Computed values

r2SCAN+U predicts that calcium vanadium oxide (Ca6VO8) in #139 has a conduction-band effective mass parallel to the ab plane of 4.8 m0 and an electron effective mass along the c axis of 7.7 m0. r²SCAN predicts that K2H2P2O6·2H2O in P21/c has an electron effective mass along an axis tilted 15 degrees from [10−1] of 0.81 m0, an electron effective mass along b of 0.96 m0 and an electron effective mass along an axis tilted 25 degrees from [101] of 1.5 m0. r2SCAN+rVV10 predicts that ordered Rb0.4Li0.6Br in #12 has an electron effective mass along the a axis of 0.35 m0, an electron effective mass along b of 0.37 m0 and an effective mass of electrons along the ab-plane normal of 0.39 m0. r2SCAN+U predicts that BaMn(BO3)2 in #148 has a conduction-band effective mass parallel to the ab plane of 2.4 m0. r2SCAN+rVV10 gives potassium strontium thorium telluride (K2SrThTe4) in #10 an electron effective mass along b of 0.43 m0, an effective mass of electrons in the [101] direction of 0.69 m0 and an electron effective mass along an axis tilted 2 degrees from [10−1] of 4.8 m0. r2SCAN+U gives LuFeTeO6 in #163 a conduction-band effective mass parallel to the ab plane of 15 m0. r²SCAN predicts that K3Y(BO3)2 in #164 has a conduction-band effective mass parallel to the ab plane of 0.72 m0 and an electron effective mass along the c axis of 0.43 m0. r2SCAN+U+rVV10 gives W2OF8 in P1 an effective electron mass at 15° to the c direction of 3.4 m0, an effective mass of conduction electrons along a direction inclined 15° to the reciprocal lattice vector a* of 9.7 m0 and an electron effective mass at 13° from the b axis of 26 m0. r2SCAN+rVV10 predicts that CaSc2I6 in P-1 has an effective electron mass at 15° to the b* axis of 5.6 m0 and an electron effective mass along an axis tilted 9 degrees from [1−11] of 20 m0. r²SCAN predicts that radium technetium oxide (RaTc2O8) in #12 has an effective mass of conduction electrons along a direction inclined 17° to the reciprocal lattice vector a* of 2.4 m0, an effective electron mass at 17° to the c direction of 3.6 m0 and an electron effective mass along b of 21 m0. r2SCAN+rVV10 predicts that PaI2Br in Imm2 has an electron effective mass along the a axis of 0.76 m0, an electron effective mass along the c axis of 7.1 m0 and an electron effective mass along b of 10 m0. r2SCAN+U predicts that lithium cobalt oxide (Li5Co3O8) in #12 has an electron effective mass along b of 13 m0. r²SCAN gives vanadium rhodium arsenide (VRhAs) in #62 an electron effective mass along the a axis of 0.43 m0, an electron effective mass along b of 1.5 m0 and an electron effective mass along the c axis of 2.1 m0. r²SCAN predicts that calcium copper fluoride (CaCu2F9) in #150 has a conduction-band effective mass parallel to the ab plane of 20 m0. r2SCAN+rVV10 predicts that MgI2·2H2O in #12 has an electron effective mass along an axis tilted 22 degrees from [101] of 0.28 m0, an electron effective mass along b of 0.32 m0 and an electron effective mass along an axis tilted 15 degrees from [10−1] of 0.34 m0. r²SCAN gives potassium thulium yttrium oxide (K2TmYO4) in #10 an electron effective mass along an axis tilted 8 degrees from [10−1] of 0.65 m0, an electron effective mass along an axis tilted 13 degrees from [101] of 0.75 m0 and an electron effective mass along b of 0.76 m0. r2SCAN+rVV10 gives promethium actinium sulfide (PmAcS3) in #62 an electron effective mass along b of 0.41 m0, an electron effective mass along the c axis of 0.46 m0 and an electron effective mass along the a axis of 0.46 m0. r²SCAN gives rutile-type zirconia a conduction-band effective mass parallel to the ab plane of 1.1 m0 and an electron effective mass along the c axis of 0.90 m0. r2SCAN+rVV10 predicts that RbKGa2Cl8 in R-3 has a conduction-band effective mass parallel to the ab plane of 0.56 m0 and an electron effective mass along the c axis of 0.71 m0. r²SCAN gives barium titanium oxide (Ba4Ti3O10) in #139 a conduction-band effective mass parallel to the ab plane of 0.48 m0. r2SCAN+U predicts that Fe4OF6 in #15 has an effective electron mass at 26° to the c direction of 0.54 m0, an electron effective mass along b of 0.59 m0 and an effective mass of electrons in the [10−1] direction of 0.62 m0. r²SCAN predicts that LaC2IO6 in #15 has an electron effective mass along an axis tilted 10 degrees from [101] of 3.0 m0, an electron effective mass along an axis tilted 3 degrees from [10−1] of 12 m0 and an electron effective mass along b of 13 m0. r²SCAN predicts that NaCr2RhO8 in C2/m has an electron effective mass along the a axis of 0.86 m0, an electron effective mass along b of 0.99 m0 and an effective mass of electrons along the ab-plane normal of 5.2 m0. r2SCAN+rVV10 predicts that thallium indium bromide (TlIn2Br3) in #11 has an effective electron mass at 2° to the c direction of 0.30 m0, an electron effective mass along b of 0.32 m0 and an effective mass of conduction electrons along a direction inclined 2° to the reciprocal lattice vector a* of 0.39 m0.